Simulation summary

According to r2SCAN meta-GGA, layered hexagonal (held flat) ZnO with Be on 25% of the cation sites (clamped to the wurtzite phase's (0001) plane at -2% biaxial strain, one quasi-random Zn36Be12O48 cell) (remark: not checked against measurements) has an energy relative to the wurtzite film of 271.4 meV per formula unit.

According to DFT-LDA, layered hexagonal (held flat) AlN with Si on 6.25% of the cation sites and compensating vacancies on 2.08% of the cation sites (clamped to the wurtzite phase's (0001) plane at +2% biaxial strain, one quasi-random Al44Si3N48 cell) (remark: not checked against measurements) has an energy relative to the wurtzite film of 238.3 meV per formula unit.

At the r2SCAN meta-GGA level, layered hexagonal AlN co-doped with 16.7 cat% Zn and 16.7 cat% Ti, held flat (in-plane lattice fixed to that of wurtzite (0001) at -3% biaxial strain, one Al₃₂Zn₈Ti₈N₄₈ special quasirandom structure) (remark: not checked against measurements) shows an energy relative to the wurtzite film of 563.6 meV per formula unit.

According to r2SCAN meta-GGA, layered hexagonal phase of AlN with an yttrium cation fraction of 33.3%, constrained to stay flat (in-plane lattice fixed to that of wurtzite (0001) at 0% biaxial strain, one Al₃₂Y₁₆N₄₈ special quasirandom structure) (remark: not checked against measurements) has an energy relative to the wurtzite film of 334.9 meV per formula unit.

At the DFT-LDA level, layered hexagonal phase of ZnO with a beryllium cation fraction of 8.33%, constrained to stay flat (in-plane lattice fixed to that of wurtzite (0001) at +1% biaxial strain, one Zn₄₄Be₄O₄₈ special quasirandom structure) (remark: not checked against measurements) shows an energy relative to the wurtzite film of 219.7 meV per formula unit.

At the DFT-LDA level, layered hexagonal AlN co-doped with 16.7 cat% Zn and 16.7 cat% Hf, held flat (in-plane lattice fixed to that of wurtzite (0001) at +1% biaxial strain, one Al₃₂Zn₈Hf₈N₄₈ special quasirandom structure) (remark: not checked against measurements) shows an energy relative to the wurtzite film of 227.0 meV per formula unit.

At the DFT (PBEsol) level, layered hexagonal (held flat) GaN with In on 16.7% of the cation sites (clamped to the wurtzite phase's (0001) plane at +3% biaxial strain, one quasi-random Ga40In8N48 cell) (remark: not checked against measurements) shows an energy relative to the wurtzite film of 395.8 meV per formula unit.

At the r²SCAN+rVV10 level, layered hexagonal (held flat) GaN with Ca on 16.7% of the cation sites and Zr on 16.7% of the cation sites (clamped to the wurtzite phase's (0001) plane at +2% biaxial strain, one quasi-random Ga32Ca8Zr8N48 cell) (remark: not checked against measurements) shows an energy relative to the wurtzite film of 244.3 meV per formula unit.

At the r²SCAN+rVV10 level, layered hexagonal phase of AlN with an yttrium cation fraction of 8.33%, constrained to stay flat (in-plane lattice fixed to that of wurtzite (0001) at -3% biaxial strain, one Al₄₄Y₄N₄₈ special quasirandom structure) (remark: not checked against measurements) shows an energy relative to the wurtzite film of 624.1 meV per formula unit.

According to r2SCAN meta-GGA, layered hexagonal phase of ZnO with a cadmium cation fraction of 8.33%, constrained to stay flat (in-plane lattice fixed to that of wurtzite (0001) at +3% biaxial strain, one Zn₄₄Cd₄O₄₈ special quasirandom structure) (remark: not checked against measurements) has an energy relative to the wurtzite film of 112.0 meV per formula unit.

According to DFT-LDA, layered hexagonal AlN co-doped with 16.7 cat% Ca and 16.7 cat% Ti, held flat (in-plane lattice fixed to that of wurtzite (0001) at -2% biaxial strain, one Al₃₂Ca₈Ti₈N₄₈ special quasirandom structure) (remark: not checked against measurements) has an energy relative to the wurtzite film of 431.6 meV per formula unit.

According to DFT (PBEsol), layered hexagonal (held flat) GaN with Gd on 33.3% of the cation sites (clamped to the wurtzite phase's (0001) plane at +2% biaxial strain, one quasi-random Ga32Gd16N48 cell) (remark: not checked against measurements) has an energy relative to the wurtzite film of 260.0 meV per formula unit.